We ran LAK on r²SCAN geometries on an O atom (bonded to 2 Ga and 1 Zn; 3.22 Å from the defect) at an O vacancy (charge 0; the missing O was bonded to 1 In and 2 Zn; nearest metals Zn at 1.7 Å, Zn at 1.7 Å, In at 2.5 Å, Ga at 3.6 Å and Zn at 3.6 Å) in melt-quenched amorphous InGaZnO4 (quench rate 270 K/ps) (remark: such values missed their lab check; a learned potential made the glass) and found that its quadrupole coupling C_Q of ¹⁷O is 4.65 MHz.